Computed values

Formula  Space group  Functional  Mean distance from the Ta site to its 13 nearest neighbours [Å]
TaCo₄Ni₃Si₄  No. 6  PBEsol  2.615